At the transition-state theory on RPBE with PBEsol's prefactor level, a single Bi adatom at a B step (with a triangular microfacet) of Hf(0001) (remark: the same calculation in r2SCAN+rVV10 missed its lab check on barriers; the program warned about an electronic state) shows a rate per path of descending the step by a hop (25 °C) of 46 s⁻¹, a rate per path of descending the step by a hop (100 °C) of 5200 s⁻¹, a rate per path of descending the step by a hop (250 °C) of 1.1e+06 s⁻¹ and a rate per path of descending the step by a hop (400 °C) of 2.2e+07 s⁻¹.